Simulation summary

- stepped Nb(110) surface with a single Mo adatom at a close-packed step: PBEsol (remark: the adatom is metastable, as it's lower once it enters or rearranges the surface) distance to the nearest Nb atom (at the step's foot) 2.40 Å, Bader charge (at the step's foot) -0.53 e, magnitude of its Hirshfeld spin moment (at the step's foot) 0.00 μB